Simulation summary

La4InGaN2 (space group P-6m2) was studied in BEEF-vdW, where its volume equals 25.4 Å³/atom.

VCrAs2 (space group Pmc2_1) was studied in HSE, where its formation energy equals -0.15 eV/atom.